crystal	system	method	remark	reaction energy per added molecule from 3.9 to 4.5 per nm² [eV]	reaction energy per added molecule from 4.5 to 5 per nm² [eV]	reaction energy per added molecule from 5 to 5.6 per nm² [eV]	reaction energy per added molecule from 5.6 to 6.2 per nm² [eV]
bare (100) face of TiN	inhibitor layer of butanoic acid (bound by nPrCOOH → C4H7O2* + ½ H2), surface cell area 1.78 nm²	optB88-vdW//r²SCAN+rVV10	r2SCAN+rVV10 missed its lab check on layers' densities and losses; its electronic state is in doubt	-2.54	-2.66	-2.15	0.55